{"compound": "a 2-atom W cluster on TiN(111), with a full layer of O in the places of the next N", "system": "unreacted with the surface", "method": "r2SCAN+rVV10", "remark": "this method missed its lab check; rests on an intact structure that is metastable against reacting with the surface; an idealized termination", "energy of the heaped or upright form less the flat-lying form [eV]": 0.94}
{"compound": "amorphous SiO2 with a surface OH density of 4.1 nm⁻²", "system": "band of the antisymmetric C-H stretch of CH3 bonded to N (mixed with the antisymmetric C-H stretch of CH3 bonded to Si; the higher in wavenumber of 2 such; 2 modes per cell) at the reacting site after the step O-H* + SiMe3(NMe2) → O-SiMe2(NMe2)* + CH4, 1.5 nm² cell", "method": "r2SCAN+rVV10", "remark": "not checked against measurements; one small patch, and a learned potential made the glass; noisy force constants; the product may have lower forms", "I_IR per cell (E ⊥ surface) [km/mol]": 5.5}
{"compound": "polar orthorhombic Pca2₁ ZrO2 with an O vacancy at the 180° domain wall on (100)", "system": "with the tetragonal pattern kept and the polar layers in register, charge 0, defect at (0.25, 0.75, 0.25) of the non-polar parent's cell, 3-fold O site, one defect per 51 Å² of wall, wall moving with oxygen staying in its cation tetrahedron", "method": "r2SCAN+rVV10", "remark": "not checked against measurements; depends on the cell's width", "domain-wall motion barrier without the defect, for the same wall area [eV]": 0.171}
{"compound": "the aqueous cleavage of the Si-N bond of Si(NH2)3-N(SiH3)2 (a cluster model of silicon nitride) by water (helped by HF)", "system": "3 further explicit waters, etchant at 1 mol/L, associative path", "method": "PBE0-D3(BJ)/SMD//B3LYP-D4", "remark": "this method missed its lab check; probably overstates the barrier, as another protonated group would leave first; ωB97M-V's Si-N barriers are far below those from measured etch rates", "activation free energy at 25 °C (largest rise from the reactants or any earlier minimum) [kJ mol⁻¹]": 85.0, "per-bond log10 TST rate (rate in s⁻¹) for 1 M etchant at T = 25 °C": -2.1}
{"compound": "S_W in freestanding 1L WS2 (2H phase, biaxial strain ε = −2%)", "method": "r2SCAN+rVV10", "ground-state charge for electron chemical potential at midgap [e]": 0.00}
{"compound": "gas-phase reaction e + YCl3(C2H4) → YCl2(C2H4) + Cl⁺ + 2e", "method": "PBE0-D3(BJ)//ωB97X-D3(BJ)", "remark": "not checked against measurements", "thermochemical threshold at 0 K [eV]": 17.60}
{"compound": "gas-phase reaction WCl5(NH3) → WCl5 + NH3", "method": "a collision-limit estimate on ωB97M-V//PBE0-D3(BJ)", "remark": "not checked against measurements; spin-orbit coupling is treated only roughly", "upper-bound log10 k(p→∞) at 200 °C, with k in s⁻¹": 4.3, "upper-bound log10 k(p→∞) at 300 °C, with k in s⁻¹": 6.4, "upper-bound log10 k(p→∞) at 400 °C, with k in s⁻¹": 7.9}
{"compound": "reaction Ti(C6H6)* → Ti(cyclo[CCHCHCHCHCH])* + H* on Si-terminated TiSi(210) (axes b < c < a)", "method": "rev-vdW-DF2", "remark": "this method missed its lab check; the barrier may be too low, as DFT didn't follow the whole path", "reaction barrier measured from the adsorbed reactant [eV]": 1.06}
{"compound": "substitutional Al on the Mo site in freestanding 2H-MoTe2 monolayer", "method": "r2SCAN+rVV10+SOC", "remark": "such values missed their lab check", "transition level ε(+/0) measured from the VBM [eV]": -0.26, "transition level ε(+/0) measured down from the CBM [eV]": 1.30, "(+1/0) charge transition level relative to the vacuum level [eV]": -5.21, "transition level ε(0/-) measured from the VBM [eV]": 0.59, "transition level ε(0/-) measured down from the CBM [eV]": 0.44, "(0/-1) charge transition level relative to the vacuum level [eV]": -4.35}
{"compound": "gaseous SnMe(vinyl)", "system": "name: methyl(vinyl)tin", "method": "ωB97M-V//ωB97X-D3(BJ)", "weight of Sn-centered 5p orbitals in the relaxed anion's excess-electron orbital [%]": 88, "weight of C-centered 2p orbitals in the relaxed anion's excess-electron orbital [%]": 10, "rms radius of the added electron's orbital at the anion equilibrium geometry [Å]": 2.3}
{"compound": "monoclinic (P21/c) Hf0.5Zr0.5O2 with Lu on 3.12% of the cation sites and Ta on 3.12% of the cation sites", "system": "stress-free, one quasi-random Hf15Zr15LuTaO64 cell", "method": "DFT (PBEsol)", "remark": "not checked against measurements", "⟨ε_∞⟩": 5.14}
{"compound": "CaF2", "space_group": "Fm-3m", "system": "Ca vacancy (V_Ca), in its lowest form at each charge", "method": "HSEsol", "remark": "the supercell may bias an open shell's anisotropy; not checked against measurements", "minimum principal component of the elastic dipole tensor, charge state -1, Fermi level at the valence band maximum (positive for expansion) [eV]": 2.6, "P_2 (principal elastic dipole components ordered P_1 ≤ P_2 ≤ P_3, positive = expansive), q = -1, E_F = E_VBM [eV]": 7.2, "P_1 in the -1 charge state for E_F = E_v (elastic dipole principal values ordered P_1 ≥ P_2 ≥ P_3, positive for dilatation of the crystal) [eV]": 7.6}